Ge1 Pt2 Si1 in P21/m by LDA -> near-Fermi-level density of states (DOS, window half-width ≈ 0.2 eV) 0.265 states/eV per atom
CoSi2 (cobalt silicide), slab model of the (111) surface, about 9 Å thick by GGA-PBE -> near-Fermi-level density of states (DOS, window half-width ≈ 0.2 eV) 0.654 states/eV per atom
InCu3O2 in R-3m, (0001) surface, 9.7 Å film by LDA -> near-Fermi-level density of states (DOS, window half-width ≈ 0.2 eV) 0.056 states/eV per atom
TiNbO4 (titanium niobium oxide), slab model of the (010) surface, about 10 Å thick ({110} on the underlying tetragonal axes), with S for the outermost O by LDA -> near-Fermi-level density of states (DOS, window half-width ≈ 0.2 eV) 0.548 states/eV per atom